ScNbFe4 intermetallic in F-43m was studied in DFT (r2SCAN), where its B_0 equals 136 GPa. PbMg2Cl6 in P-31m was studied in r2SCAN+rVV10 shifted to the HSE06 gap, where its threshold energy for direct absorption of 1 per micrometer equals 5.31 eV, its calculated absorption onset relative to the band gap equals 0.05 eV, its threshold energy for direct absorption of 10 per micrometer equals 5.39 eV, its α_direct at λ = 589 nm equals 0.00 per μm and its ideal solar cell efficiency η (thickness L = 0.5 μm, direct absorption) equals 0.0 %. Ba5CmO6 in C2/m was studied in DFT (r2SCAN), where its Cm–O nearest-neighbor distance equals 2.43 Å and its NN Ba–O separation equals 2.69 Å. Within r2SCAN shifted to the HSE06 gap, CsH3P2O7·H2O in P-1 is found to have a threshold energy for direct absorption of 1 per micrometer of 8.20 eV, a calculated absorption onset relative to the band gap of 0.56 eV, a threshold energy for direct absorption of 10 per micrometer of 9.47 eV, an α_direct at λ = 589 nm of 0.00 per μm and an ideal solar cell efficiency η (thickness L = 0.5 μm, direct absorption) of 0.0 %. Ag2PbCdF6 in P21/c was studied in DFT (r2SCAN), where its number of electrons in occupied 4d states per Cd atom equals 9.9, its occupied Cd 4d band center relative to the valence band maximum equals -6.29 eV, its number of electrons in occupied 2p states per F atom equals 5.7 and its occupied F 2p band center relative to the valence band maximum equals -3.47 eV. the barium phosphide BaP in P-62m was studied in hybrid DFT (HSE06), where its calculated direct band gap equals 1.31 eV and its calculated band-gap energy (incl. SOC) equals 1.25 eV. Within r2SCAN+U, the rubidium plutonium vanadium fluoride RbPuVF6 in Imma is found to have a V_zz(Rb) of -4.57 ×10²¹ V/m², a rubidium electric field gradient (EFG) asymmetry parameter of 0.23, a Rb quadrupolar coupling constant C_Q (absolute value) of 14.8 MHz, a highest zero-field quadrupole resonance frequency of the Rb nuclei of 7.44 MHz, a V_zz(V) of 3.77 ×10²¹ V/m² and a vanadium electric field gradient (EFG) asymmetry parameter of 0.01. Within hybrid DFT (HSE06), TlCdCl3 in Pnma is found to have a calculated direct band gap of 4.29 eV, a calculated band-gap energy (incl. SOC) of 3.75 eV and a calculated spin-orbit-corrected direct band-gap energy of 4.14 eV. Within hybrid DFT (HSE06), the barium copper zinc fluoride BaCuZn2F8 in P-1 is found to have a calculated direct band gap of 4.76 eV. Within r2SCAN+rVV10, the gold gallium telluride Au2GaTe3 in Cc is found to have a ΔH_f of -0.13 eV per atom. Within DFT (r2SCAN), Zn3Al9S16 in R3m is found to have a number of electrons in occupied 3d states per Zn atom of 10, a mean energy of the filled zinc 3d states measured from the Fermi level of -9.28 eV, a number of electrons in occupied 3p states per Al atom of 1.6, a number of electrons in occupied 3p states per S atom of 4.8 and a mean energy of the filled sulfur 3p states measured from the Fermi level of -5.73 eV. Zn4Al5 intermetallic in I4/mmm was studied in DFT (r2SCAN), where its ΔH_f equals 0.04 eV per atom.